Computed values

compound, space group, case, method, remark, result
α-Ge, -, "indium–vacancy pair (v(Ge)–In(Ge)), experimental lattice constants, charge state 0, spin S = 1/2, near-C2h point symmetry", HSE06, probably depends on the cell's size; sensitive to the k-mesh, N↑ − N↓ summed over all Ge atoms 1.00 electrons; N↑ − N↓ summed over all In atoms 0.00 electrons
4H polytype of SiC (P6₃mc) in which tellurium occupies 1.56% of the carbon sites (7.6×10²⁰ dopants per cm³), -, "supercell with periodic neutral dopants, hexagonal site, 4 nearest-neighbour Si, lattice vectors of the undoped host (r2SCAN), site symmetry m, scalar-relativistic (no SOC)", r2SCAN, "not checked against measurements; another form is close in energy, and other methods may prefer it; one dopant per cell can't show mixed charge states", no. of free carriers per dopant (host conduction or valence band) 0.00
zinc-blende AlSb, -, "phosphorus at the aluminum position (P(Al)), net charge +1, 1 unpaired e⁻, 1E20 defects/cc, free-carrier scattering omitted", r2SCAN + T-matrix and Boltzmann transport, this method missed its lab check on dopants that give free carriers; the defect's scattering is probably a little low; leaves out scattering by the defect's spin or reorientation, mode-averaged phonon-defect scattering rate at 0.5 THz with only the interatomic force constants (IFCs) perturbed 0.18 ns⁻¹; mode-averaged phonon-defect scattering rate at 1 THz with only the interatomic force constants (IFCs) perturbed 4.6 ns⁻¹; mode-averaged phonon-defect scattering rate at 1.5 THz with only the interatomic force constants (IFCs) perturbed 75 ns⁻¹; mode-averaged phonon-defect scattering rate at 2 THz with only the interatomic force constants (IFCs) perturbed 56 ns⁻¹; mode-averaged phonon-defect scattering rate at 3 THz with only the interatomic force constants (IFCs) perturbed 35 ns⁻¹
"a free-standing (100) film of 6 cation layers cut from cubic (fluorite, Fm-3m) CeO2", -, with 1 × (O added as a peroxide) on each face per 29 Å² cell, r2SCAN+rVV10, not checked against measurements; the k-mesh can miss a band edge, two-surface average ionization energy (IE) 6.89 eV; electron affinity χ (two-surface average) 5.64 eV; calculated energy gap (counting any surface states) 1.25 eV
Ti5Si3, P63/mcm, Fe(i) diffusion, r2SCAN, -, "Fe magnetic moment in the lowest-energy configuration 0 Bohr magnetons; defect-induced volume change upon relaxation, lowest-energy state 9.5 Å^3; d_min(Fe-Ti) in the lowest-energy configuration 2.06 Å; d_min(Fe-Si) in the lowest-energy configuration 2.67 Å"
"antipolar Pbca phase of Hf0.5Zr0.5O2 with Y and Ta substituted on 6.25% and 6.25% of the cation sites, respectively", -, "εxx = εyy = -2% referred to the polar phase's (001) plane, this phase's own lowest-energy orientation, one SQS realization, Hf14Zr14Y2Ta2O64", PBEsol, not checked against measurements, "min(apc, bpc, cpc) 4.943 Å; middle pseudocubic lattice parameter 5.142 Å; maximum pseudocubic lattice parameter 5.242 Å"
(01-12)-oriented InF3 surface, -, "ligand transfer F* + CCl4 → Cl* + CFCl3, which hands Cl to a top In atom (originally bonded to 6 F), 1.17 nm² supercell", HSE06-D3(BJ)//r2SCAN+rVV10, not checked against measurements, "adsorption energy before reaction (negative if bound) -0.40 eV; E_rxn, isolated reactants to isolated products -0.63 eV; reaction energy to the adsorbed products, referenced to the separated reactants, excluding desorption -0.55 eV"
bare Ir(111), -, "ordered monolayer of the phosphonic acid C2H7O3P (R-PO(OH)2 → RPO3H* + ½ H2, R = ethyl), 5.24 molecules per nm², 1 per cell", BEEF-vdW on rev-vdW-DF2 geometries, this kind of calculation missed its lab check; such changes were mostly too negative, work function shift relative to the uncoated surface -2.63 eV